According to DFT-LDA, CaCdTe₂ (space group P4/mmm, #123) has a volume of 28.6 Å³/atom. According to DFT (r2SCAN), ZnMg₃STe₃ (space group R3m, #160) has a calculated band gap of 2.13 eV. At the DFT (PBEsol) level, In2GaSb3 (space group Cmc21) shows a bulk modulus of 45 GPa. At the DFT (r2SCAN) level, AlPdTi (space group P6₃/mmc, #194) shows a lattice constant a of 4.453 Å, a lattice constant c of 5.313 Å, a density of 6.596 g/cm³, a mean distance to the nearest neighbour of 2.600 Å, a shortest distance from Pd to its first shell of neighbours of 2.571 Å and a longest distance from Pd to its first shell of neighbours of 2.894 Å. At the r2SCAN+D3(BJ) level, HfTe₂ (space group P3̄m1, #164) (at 1 gigapascals) shows a lowest optical phonon at the zone centre (negative if imaginary) of 99.42 cm⁻¹. At the DFT (PBEsol) level, CoZr₂Si₂ (space group C2/m, #12) (under uniaxial strain of -3% in the [100] direction) (remark: without LO-TO splitting) shows a highest zone-center phonon frequency of 430 cm-1. At the TM level, ZrGaGe2 (space group I4/mmm) shows a volume of 17.2 Å³/atom. At the HSEsol level, PdPtTa₂ (space group Cmmm, #65) ((001) in-plane biaxial strain of +1.5%, no out-of-plane cell relaxation) shows a density of states within about 0.2 eV of the Fermi level of 0.478 states/eV per atom, a mean Fermi velocity of 6.630 10⁵ m/s and a mean in-plane stress, positive in tension of 9.041 GPa. According to DFT (PBEsol), Al₂Ag₃La (space group P6/mmm, #191) has a density of states within about 0.4 eV of the Fermi level of 0.569 states/eV per atom. At the hybrid DFT (HSE06) level, Al₄CuPtSc₂ (space group Amm2, #38) shows a calculated band gap of 0.00 eV. According to GFN1-xTB (tight binding), SnPb₃Se₃Te (space group R3m, #160) ((0001) plane strained biaxially by -1%) has an energy relative to the unstrained cell of 1.355 meV/atom and a mean in-plane stress, positive in tension of -0.824 GPa. At the hybrid DFT (HSE06) level, Sr2SiF8 (space group C2/m) (+2% uniaxial strain along [001]) shows a longest distance from Si to its first shell of neighbours of 1.720 Å and a mean transverse strain of -0.464 %. According to hybrid DFT (HSE06), In₂ZnHfLi₂ (space group I4mm, #107) has a density of states within about 0.4 eV of the Fermi level of 0.293 states/eV per atom and an energy of mixing from Li2HfZn3 and Li2HfIn3 in the P4/mmm structure of -10.07 meV/atom. At the r2SCAN+rVV10 level, BaPdPO6 (space group P312) shows a calculated band gap of 0.00 eV. At the DFT (PBEsol) level, Al₂NP (space group Pmn2₁, #31) shows a volume of 14.6 Å³/atom. At the DFT (PBEsol) level, HfAlNaO₄ (space group I4̄, #82) (remark: doubtful) shows a hole mass (harmonic mean over directions) of 3.797 m_e. At the DFT (PBEsol) level, AgCu₂C₃N₃S₃ (space group Cm, #8) shows a mean electronic relative permittivity of 4.611 and a long-wavelength refractive index (mean over directions) of 2.147. At the DFT-LDA level, ScBaLiAs₂ (space group I4̄m2, #119) shows a hole mass (harmonic mean over directions) of 0.491 m_e. At the hybrid DFT (HSE06) level, Ni₂FeMn₃ (space group P4/mmm, #123) (remark: doubtful: it relaxed to a cell whose proportions differ from the given one's by over 8%) shows a net magnetic moment of 2.82 μB/atom. At the PET-MAD-S 1.6 (machine-learned potential) level, NaYSeTe (space group I212121) (-0.8% biaxial strain in the (001) plane) shows a volume of 33.2 Å³/atom. According to DFT (PBEsol), AlInMgSe₄ (space group I4̄, #82) has a static dielectric constant of 9.2. According to DFT (PBEsol), SrAu6F8 (space group R-3) has a lowest optical phonon at the zone centre (negative if imaginary) of -122.3 cm⁻¹. According to DFT (PBEsol), SnSb₂O₆ (space group C2/c, #15) (remark: doubtful: differences from other cells or methods may come from unequal k-meshes, smearings or other settings) has a shear modulus (Hill average) of 62.72 GPa and a Young's modulus (Hill average) of 155.8 GPa. At the SG4 level, Sn₄PtIr (space group P4/mmm, #123) ((001) plane strained biaxially by -0.8%) shows an energy relative to the unstrained cell of 0.783 meV/atom and a mean in-plane stress, positive in tension of -1.085 GPa. At the r2SCAN+SOC level, TaTiMo2P4 (space group Amm2) shows a density of states within about 0.2 eV of the Fermi level of 0.345 states/eV per atom. At the DFT (r2SCAN) level, Al₃InN₄ (space group P3m1, #156) (at 4 gigapascals) shows a calculated band gap of 1.87 eV. According to r2SCAN+D3(BJ), Lu₂N (space group R3̄m, #166) has a density of states within about 0.2 eV of the Fermi level of 0.691 states/eV per atom, a shear modulus (Hill average) of 45.83 GPa, a Young's modulus (Hill average) of 119.4 GPa, an elastic constant C11 of 216.3 GPa, an elastic constant C12 of 61.06 GPa and an elastic constant C13 of 37.80 GPa. At the SevenNet-l3i5 (machine-learned potential) level, B2 GaCo (applied [001]–[110] shear of +4.5%) shows an energy relative to the unstrained cell of 6.299 meV/atom and a shear stress of 3.804 GPa. At the hybrid DFT (HSE06) level, CdPo (space group F4̄3m, #216) shows a formation energy of -0.42 eV/atom. At the HISS level, BeSiP₂ (space group Pna2₁, #33) shows a calculated smallest direct gap of 2.403 eV, a hole mass (harmonic mean over directions) of 0.370 m_e, a shear modulus (Hill average) of 80.43 GPa, a Young's modulus (Hill average) of 192.4 GPa, a Poisson's ratio (Hill average) of 0.196 and a longitudinal speed of sound in a polycrystal of 9.232 km/s. According to PET-OMAD-S (machine-learned potential), SnGe4Pb (space group P3m1) has a bulk modulus of 48 GPa. At the r2SCAN-L level, NiSc₂P (space group Amm2, #38) shows a volume of 16.7 Å³/atom.